Simulation summary

Formula & Symmetry & Functional & Remark & Formation energy [eV per atom] & experiment \\
\hline
CoSiTa$_4$ & I422, no. 97 & MACE-MPA-0 (machine-learned potential) & - & -0.4 & - \\
ZnSiAsP & I212121 & r²SCAN & - & -0.3 & - \\
MgPbSe$_3$Zn & P3m1, no. 156 & HSE06 & - & -0.8 & - \\
AsBaO$_6$ScSr & F$\bar{4}$3m, no. 216 & PBEsol & - & -2.7 & - \\
L12 TiAl3 & Pm-3m & TPSS & - & -0.4 & TiAl3 (I4/mmm): formation enthalpy -145.6 kJ/mol, or -0.3773 eV/atom (300 K) \\
Ba$_2$NbO$_6$Sn & Fm$\bar{3}$m, no. 225 & HSE06 & doubtful: it includes the strain energy of another functional's geometry & -2.6 & - \\
BClN$_2$Sr$_2$ & R$\bar{3}$m, no. 166 & PET-OMat-S (machine-learned potential) & - & -1.6 & - \\
NbTa$_2$W$_5$ & I4/mmm, no. 139 & HSE06 & - & -0.1 & - \\
Hg$_5$La$_2$Si$_2$Zn & Amm2, no. 38 & PBEsol & - & -0.4 & - \\
AlB$_2$P$_3$ & P3m1, no. 156 & r²SCAN & - & -0.3 & - \\
BeAg2GeTe4 & I-42m & MACE-MPA-0 (machine-learned potential) & - & -0.1 & - \\
GaO$_2$TeY & P4mm, no. 99 & HSE06 & - & -2.2 & - \\
Na3TlI4 & Cmmm & LDA & - & -1.3 & - \\
Ni2Ge & P63/mmc & SevenNet-l3i5 (machine-learned potential) & - & -0.3 & Ni2Ge (Pnma): formation enthalpy -110.1 kJ/mol \\
CsRbS & P4/nmm, no. 129 & PBEsol & - & -1.0 & - \\
Ba$_4$O$_{12}$PbZr$_3$ & Im$\bar{3}$m, no. 229 & MACE-MPA-0 (machine-learned potential) & - & -3.0 & - \\
Br$_3$Cl$_3$Ge$_2$Sr & Cm, no. 8 & HSE06 & doubtful: it includes the strain energy of another functional's geometry & -1.2 & - \\
CuIn$_3$S$_2$Sb$_2$ & P$\bar{4}$m2, no. 115 & HSE06 & - & -0.3 & - \\
CaCuGeSi$_2$ & I4mm, no. 107 & HSE06 & doubtful: it includes the strain energy of another functional's geometry & -0.2 & - \\
Pd$_2$Tl$_3$ & P$\bar{3}$m1, no. 164 & r2SCAN+D3(BJ) & - & -0.2 & - \\
AuCu$_3$Sb$_8$ & C2/m, no. 12 & r²SCAN & - & 0.1 & - \\
Ir$_2$Si$_3$ & P6$_3$/mmc, no. 194 & HSE06 & - & -0.6 & - \\
Ca$_2$CdMg$_3$Sb$_4$ & Cm, no. 8 & PBEsol & - & -0.7 & - \\
BaS$_4$SnSr & Ama2, no. 40 & BEEF-vdW & - & -1.5 & - \\
SSeTeZn$_3$ & Cc, no. 9 & r2SCAN+D4 & doubtful: it includes the strain energy of another functional's geometry & -0.8 & - \\
CdCl$_6$KTl & P312, no. 149 & r²SCAN & - & -1.4 & - \\
Cd$_2$Rb$_2$SnTe$_4$ & C2/m, no. 12 & PBEsol & - & -0.6 & - \\
InAl3As4 & I-42m & MS2 & doubtful: it includes the strain energy of another functional's geometry & -0.5 & - \\
Ni6Zn2N & P4/mmm & r²SCAN & - & -0.1 & - \\
LaPd2Ga & P63/mmc & PBEsol & - & -0.8 & - \\
CuMg$_3$Ni$_2$ & Cmmm, no. 65 & r2SCAN+rVV10 & - & -0.1 & - \\
Rb6ICl5 & P-62m & r2SCAN+rVV10 & - & -2.2 & - \\